DFT results

- Ge, substitutional C atom, charge state q = 0: PBEsol (partly with r²SCAN force constants) + T-matrix (remark: not checked against measurements; the host's gap nearly or wholly closes in this functional; sensitive to a small gap between the defect's levels) frequency of resonant phonon scattering 3.5 THz
- α-Al2O3 (R-3c, no. 167), Pb replacing Al, in the q = +1 charge state: HSE06 (partly with r²SCAN force constants) + T-matrix (remark: not checked against measurements; the defect's scattering is probably a little low; a weak resonance can come from the cell's size) frequency of resonant phonon scattering 3.2 THz
- ZnInGaO4 (R3m, no. 160), Er replacing In, ordered model, charge q = 0: r²SCAN + T-matrix (remark: not checked against measurements; the real, disordered material conducts heat much less well) frequency of resonant phonon scattering 1.9 THz
- bixbyite In2O3, Al replacing In, +2 charge state, on the S6 indium site: HSE06 (partly with r²SCAN force constants) + T-matrix (remark: not checked against measurements; the defect's scattering is probably a little low; a weak resonance can come from the cell's size; rough, as an atom is too loosely held to be harmonic) frequency of resonant phonon scattering 0.91 THz
- Si, K interstitial, in the q = +1 charge state: r²SCAN + T-matrix (remark: not checked against measurements) frequency of resonant phonon scattering 7.4 THz
- monoclinic Ga2O3, V_O, neutral defect on the three-coordinate oxygen site bonded to two octahedral gallium atoms: PBEsol (partly with r²SCAN force constants) + T-matrix (remark: not checked against measurements; a lower structure may have been missed; this charge state may not be the stable one) frequency of resonant phonon scattering 1.3 THz
- 4H-SiC, Sn replacing C, 4H polytype, C(h) site, q = 0: HSE06 (partly with r²SCAN force constants) + T-matrix (remark: not checked against measurements; from a small supercell, whose images affect the defect strongly) frequency of resonant phonon scattering 4.0 THz
- C (Fd-3m), Na on C's site, charge +1, 2 unpaired electrons: r²SCAN + T-matrix (remark: not checked against measurements; leaves out scattering by the defect's spin or reorientation; rough, as its spin state depends on the k-points) frequency of resonant phonon scattering 6.2 THz